| crystal | symmetry | system | method | result | expt. |
|---|---|---|---|---|---|
| BaGeO(TeO3)2 | C2 | - | r2SCAN+rVV10 | ρ_calc 6.09 g/cc; cohesive energy of the solid 4.60 eV/atom | - |
| WMoS4 | P-6 | - | r2SCAN+rVV10 | ρ_calc 5.99 g/cc; energy above the convex hull of competing phases 13 meV/atom; cohesive energy of the solid 5.39 eV/atom | - |
| YRuWO6 | Pna2_1 | - | r2SCAN | ρ_calc 7.35 g/cc; energy above the convex hull of competing phases 51 meV/atom; cohesive energy of the solid 6.37 eV/atom | - |
| wurtzite LaN | P63mc | - | r2SCAN | ρ_calc 5.79 g/cc; energy above the convex hull of competing phases 26 meV/atom; cohesive energy of the solid 5.86 eV/atom | LaN (Fm-3m): cohesive energy 6.26 eV per atom; LaN (cubic, Fm-3m): density 6.73 g/cm³ (298 K) |
| CuBe2BS4 | Pmn21 | - | r2SCAN | ρ_calc 3.21 g/cc; energy above the convex hull of competing phases 5 meV/atom; cohesive energy of the solid 4.52 eV/atom | - |
| HfTeO5 | C2/c | - | r2SCAN | ρ_calc 7.34 g/cc; energy above the convex hull of competing phases -24 meV/atom; cohesive energy of the solid 5.45 eV/atom | - |
| Cu4CdSn | P6_3mc | - | r2SCAN | ρ_calc 9.18 g/cc; energy above the convex hull of competing phases 43 meV/atom; cohesive energy of the solid 3.28 eV/atom; total DOS at the Fermi energy 0.23 per eV per atom | - |
| Au3Si4P4H | R3m | - | PBEsol | ρ_calc 5.77 g/cc; energy above the convex hull of competing phases 32 meV/atom | - |
| AlB4 | P6/mmm | - | r2SCAN | ρ_calc 2.97 g/cc; energy above the convex hull of competing phases 200 meV/atom; cohesive energy of the solid 5.52 eV/atom; total DOS at the Fermi energy 0.15 per eV per atom | - |
| ReCuAl2 | P4/mmm | - | r2SCAN | ρ_calc 9.38 g/cc; energy above the convex hull of competing phases 94 meV/atom; cohesive energy of the solid 4.88 eV/atom; total DOS at the Fermi energy 0.39 per eV per atom | - |
| Fe4B6O13 | Cc | - | r2SCAN+U | ρ_calc 3.24 g/cc; energy above the convex hull of competing phases 93 meV/atom | - |
| ReTcB4 | Pmm2 | - | r2SCAN | ρ_calc 9.97 g/cc; energy above the convex hull of competing phases 65 meV/atom; cohesive energy of the solid 6.83 eV/atom; total DOS at the Fermi energy 0.29 per eV per atom | - |
| AlTi3Nb2N3 | P4/mmm | - | r2SCAN | ρ_calc 6.00 g/cc; energy above the convex hull of competing phases 64 meV/atom; cohesive energy of the solid 6.33 eV/atom; total DOS at the Fermi energy 0.49 per eV per atom | - |
| Ba2Fe2SiO7 | Cmm2 | - | r2SCAN+U | ρ_calc 4.61 g/cc; energy above the convex hull of competing phases 26 meV/atom | - |
| As2TeS2 | C2 | - | r2SCAN+rVV10 | ρ_calc 4.11 g/cc; energy above the convex hull of competing phases 69 meV/atom; cohesive energy of the solid 3.02 eV/atom | - |
| HgIn2Se4 (mercury indium selenide) | P-42m | - | r2SCAN+rVV10 | ρ_calc 6.19 g/cc; energy above the convex hull of competing phases -18 meV/atom; cohesive energy of the solid 2.98 eV/atom | HgIn2Se4 (defect chalcopyrite, I-4): density 6.3 g/cm³ |
| cubic BaF2 | Fm-3m | - | r2SCAN | ρ_calc 4.90 g/cc; energy above the convex hull of competing phases -848 meV/atom; cohesive energy of the solid 5.45 eV/atom | density 4.89 g/cm³ (printed as specific gravity), cohesive energy 367.4 kcal/mol |
| 2H-aluminum phosphide | - | - | r2SCAN+rVV10 | ρ_calc 2.35 g/cc; energy above the convex hull of competing phases -556 meV/atom; cohesive energy of the solid 4.37 eV/atom | AlP (F-43m): density 2.42 g/cm³; AlP (zincblende, F-43m): cohesive energy 4.21 eV per atom |
| InGaP2 | P-4m2 | - | r2SCAN | ρ_calc 4.47 g/cc; energy above the convex hull of competing phases 28 meV/atom; cohesive energy of the solid 3.43 eV/atom | - |
| Ga3Mo4Se10S | P321 | - | r2SCAN+rVV10 | ρ_calc 5.84 g/cc; energy above the convex hull of competing phases 9 meV/atom; cohesive energy of the solid 4.25 eV/atom | - |
| Ho2NiGe6 | Cmce | no spin | r2SCAN | ρ_calc 8.17 g/cc; total DOS at the Fermi energy 0.207 per eV per atom | - |
| CaFe2As2 | I4/mmm | - | r2SCAN | ρ_calc 5.39 g/cc; energy above the convex hull of competing phases 7 meV/atom; cohesive energy of the solid 4.01 eV/atom; total DOS at the Fermi energy 0.11 per eV per atom | - |
| LiCaCuGeS4 | Pc | - | r2SCAN | ρ_calc 3.05 g/cc; energy above the convex hull of competing phases 48 meV/atom; cohesive energy of the solid 4.01 eV/atom | - |
| Ge2TeSe2 | P4/nmm | - | vdW-DF3-opt2 | ρ_calc 5.63 g/cc; energy above the convex hull of competing phases 79 meV/atom; total DOS at the Fermi energy 0.20 per eV per atom | - |
| K2Hf4Mo3Si3O24 | C2 | - | r2SCAN | ρ_calc 4.31 g/cc; energy above the convex hull of competing phases 74 meV/atom; cohesive energy of the solid 6.40 eV/atom | - |
| Os2TiSi | Fm-3m | - | r2SCAN | ρ_calc 14.02 g/cc; energy above the convex hull of competing phases -73 meV/atom; cohesive energy of the solid 7.10 eV/atom; total DOS at the Fermi energy 0.01 per eV per atom | - |
| BiZn4Sb7O16 | Pm | - | r2SCAN+rVV10 | ρ_calc 6.14 g/cc; energy above the convex hull of competing phases 10 meV/atom; cohesive energy of the solid 4.16 eV/atom | - |
| LuHf3Be4Ge4 | P-6m2 | - | PBEsol | ρ_calc 9.69 g/cc; energy above the convex hull of competing phases 0 meV/atom; total DOS at the Fermi energy 0.22 per eV per atom | - |
| La3Mg2P2Se2 | R-3m | - | r2SCAN+rVV10 | ρ_calc 5.10 g/cc; energy above the convex hull of competing phases 43 meV/atom; cohesive energy of the solid 4.85 eV/atom; total DOS at the Fermi energy 0.46 per eV per atom | - |
| CaZn2Ge2 | C2/m | - | r2SCAN | ρ_calc 5.49 g/cc; cohesive energy of the solid 2.94 eV/atom; total DOS at the Fermi energy 0.188 per eV per atom | - |
| Eu3Ta2O8 | I4_1/a | - | r2SCAN | ρ_calc 8.52 g/cc; energy above the convex hull of competing phases 62 meV/atom; cohesive energy of the solid 6.71 eV/atom | - |
| NaTaO2 | P-6m2 | - | r2SCAN | ρ_calc 8.99 g/cc; energy above the convex hull of competing phases 36 meV/atom; cohesive energy of the solid 6.10 eV/atom | - |